compound, case, functional, remark, result
amorphous In-Ga-Zn-O (In:Ga:Zn = 2:1:1), "O atom (bonded to 2 In and 1 Ga; 2.65 Å from the defect) at interstitial H (charge -1; as H on metal; nearest metals Zn at 1.6 Å, In at 2.1 Å, Ga at 2.7 Å, Zn at 2.8 Å and In at 3.2 Å)", r2SCAN, "not checked against measurements; a learned potential made the glass; usually not the lowest form at this charge; without the cell's charged background, about 0.2 eV higher per unit of positive charge; with the core hole its sign may differ", initial-state O 1s binding-energy shift (relative to its element's mean in the defect-free film) -0.40 eV; initial-state O 1s binding-energy shift (relative to the same atom without the defect) 0.02 eV
amorphous Ga2O3, "O atom (bonded to 4 Ga; 2.24 Å from the defect) at an O vacancy holding one H (charge +1; as H on metal; the missing O was bonded to 3 Ga; nearest metals Ga at 1.8 Å, Ga at 1.9 Å, Ga at 2.4 Å, Ga at 3.3 Å and Ga at 3.6 Å)", r2SCAN, "not checked against measurements; a learned potential made the glass; without the cell's charged background, about 0.2 eV higher per unit of positive charge; with the core hole its sign may differ", initial-state O 1s binding-energy shift (relative to its element's mean in the defect-free film) 0.43 eV; initial-state O 1s binding-energy shift (relative to the same atom without the defect) 0.62 eV
InGaZnO4 in the amorphous phase, "O atom (neighbours In at 2.08 Å (which has 5 O), In at 2.11 Å (5 O), In at 2.14 Å (6 O)), pristine, quenched model 4", r2SCAN, not checked against measurements; a learned potential made the glass, initial-state O 1s binding-energy shift (relative to its element's mean in the defect-free film) -0.42 eV
amorphous In-Ga oxide (In:Ga = 3:1), "O atom (bonded to 2 In and 1 Ga; 3.45 Å from the defect) at interstitial H (charge +1; as a hydroxyl; nearest metals Ga at 2.5 Å, In at 2.7 Å, Ga at 2.9 Å, Ga at 3.2 Å and In at 3.2 Å)", r2SCAN, "not checked against measurements; a learned potential made the glass; without the cell's charged background, about 0.2 eV higher per unit of positive charge; with the core hole its sign may differ", initial-state O 1s binding-energy shift (relative to its element's mean in the defect-free film) -0.05 eV; initial-state O 1s binding-energy shift (relative to the same atom without the defect) 0.15 eV
amorphous In-Zn oxide (In:Zn = 1:2), "O atom (bonded to 2 In and 2 Zn; 3.41 Å from the defect) at interstitial H (charge +1; as a hydroxyl; nearest metals Zn at 2.5 Å, In at 2.5 Å, In at 2.7 Å, In at 2.7 Å and In at 2.8 Å)", r2SCAN, "not checked against measurements; a learned potential made the glass; without the cell's charged background, about 0.2 eV higher per unit of positive charge; with the core hole its sign may differ", initial-state O 1s binding-energy shift (relative to its element's mean in the defect-free film) 0.37 eV; initial-state O 1s binding-energy shift (relative to the same atom without the defect) 0.01 eV
amorphous In-Ga-Zn oxide (In:Ga:Zn = 1:1:2), "O atom (bonded to 2 In, 1 Ga and 1 Zn; 3.70 Å from the defect) at interstitial H (charge -1; as a hydroxyl; nearest metals Zn at 2.5 Å, In at 2.6 Å, Zn at 2.6 Å, Zn at 2.9 Å and Zn at 3.0 Å)", r2SCAN, "not checked against measurements; a learned potential made the glass; it may ionize in a larger cell; metals trap two of the electrons, and in HSE06 such forms are almost never as stable as charge +1; includes a lasting rearrangement of the glass; without the cell's charged background, about 0.2 eV higher per unit of positive charge; with the core hole its sign may differ", initial-state O 1s binding-energy shift (relative to its element's mean in the defect-free film) 0.01 eV; initial-state O 1s binding-energy shift (relative to the same atom without the defect) 0.04 eV
amorphous In-Ga-Zn oxide (In:Ga:Zn = 2:2:1), "O atom (neighbours In at 2.15 Å (which has 6 O), In at 2.21 Å (5 O), In at 2.34 Å (5 O), In at 2.40 Å (5 O); 2.6 Å from the defect) at interstitial H (charge -1; as H on metal; nearest metals In at 1.9 Å, In at 2.0 Å, In at 2.2 Å, Zn at 2.9 Å and Ga at 3.2 Å)", r2SCAN, "not checked against measurements; a learned potential made the glass; usually not the lowest form at this charge; without the cell's charged background, about 0.2 eV higher per unit of positive charge; with the core hole its sign may differ", initial-state O 1s binding-energy shift (relative to its element's mean in the defect-free film) -0.06 eV; initial-state O 1s binding-energy shift (relative to the same atom without the defect) -0.50 eV
amorphous In-Ga-Zn-O (In:Ga:Zn = 4:1:1), "O atom (of a hydroxyl; neighbours In at 2.07 Å (which has 6 O), In at 2.21 Å (4 O), In at 2.54 Å (7 O); H at 0.973 Å; 0.97 Å from the defect) at interstitial H (charge -1; as a hydroxyl; nearest metals In at 2.4 Å, In at 2.5 Å, In at 2.8 Å, In at 2.9 Å and In at 2.9 Å)", r2SCAN, "not checked against measurements; a learned potential made the glass; it may ionize in a larger cell; metals trap two of the electrons, and in HSE06 such forms are almost never as stable as charge +1; includes a lasting rearrangement of the glass; without the cell's charged background, about 0.2 eV higher per unit of positive charge; with the core hole its sign may differ", initial-state O 1s binding-energy shift (relative to its element's mean in the defect-free film) 0.88 eV; initial-state O 1s binding-energy shift (relative to the same atom without the defect) 1.11 eV
a-InZnO (In:Zn = 5:1), "O atom (neighbours In at 2.08 Å (which has 5 O), In at 2.12 Å (5 O), In at 2.24 Å (6 O), In at 2.27 Å (6 O); 3.43 Å from the defect) at an O vacancy (charge +2; the missing O was bonded to 4 In; nearest metals In at 2.3 Å, In at 2.5 Å, In at 2.6 Å, In at 2.7 Å and Zn at 3.2 Å)", r2SCAN, "not checked against measurements; a learned potential made the glass; without the cell's charged background, about 0.2 eV higher per unit of positive charge; with the core hole its sign may differ", initial-state O 1s binding-energy shift (relative to its element's mean in the defect-free film) 0.18 eV; initial-state O 1s binding-energy shift (relative to the same atom without the defect) -0.35 eV
amorphous In-Ga-Zn oxide (In:Ga:Zn = 5:1:3), "O atom (bonded to 2 In, 1 Ga and 1 Zn; 2.82 Å from the defect) at an O vacancy holding two H (charge +2; as one H on metal and a hydroxyl; the missing O was bonded to 2 In and 1 Zn; nearest metals In at 2.0 Å, In at 2.1 Å, Zn at 2.3 Å, In at 3.2 Å and Zn at 3.3 Å)", r2SCAN, "not checked against measurements; a learned potential made the glass; without the cell's charged background, about 0.2 eV higher per unit of positive charge; with the core hole its sign may differ", initial-state O 1s binding-energy shift (relative to its element's mean in the defect-free film) 0.79 eV; initial-state O 1s binding-energy shift (relative to the same atom without the defect) 0.07 eV
amorphous In-Ga-Zn oxide (In:Ga:Zn = 1:3:6), "O atom (bonded to 2 Ga and 1 Zn; 2.87 Å from the defect) at interstitial H (charge -1; as a hydroxyl; nearest metals Zn at 2.5 Å, Zn at 2.6 Å, Zn at 2.7 Å, Ga at 2.8 Å and Ga at 2.8 Å)", r2SCAN, "not checked against measurements; a learned potential made the glass; metals trap two of the electrons, and in HSE06 such forms are almost never as stable as charge +1; without the cell's charged background, about 0.2 eV higher per unit of positive charge; with the core hole its sign may differ", initial-state O 1s binding-energy shift (relative to its element's mean in the defect-free film) 0.49 eV; initial-state O 1s binding-energy shift (relative to the same atom without the defect) 0.10 eV
amorphous Ga-Zn oxide (Ga:Zn = 5:1), "O atom (bonded to 3 Ga; 3.05 Å from the defect) (the lower in shift of 2 such) at an O vacancy holding one H (charge +1; as H on metal; the missing O was bonded to 2 Ga and 2 Zn; nearest metals Ga at 1.9 Å, Zn at 2.0 Å, Zn at 2.3 Å, Ga at 2.4 Å and Ga at 3.2 Å)", r2SCAN, "not checked against measurements; a learned potential made the glass; without the cell's charged background, about 0.2 eV higher per unit of positive charge; with the core hole its sign may differ", initial-state O 1s binding-energy shift (relative to its element's mean in the defect-free film) 0.21 eV; initial-state O 1s binding-energy shift (relative to the same atom without the defect) 0.43 eV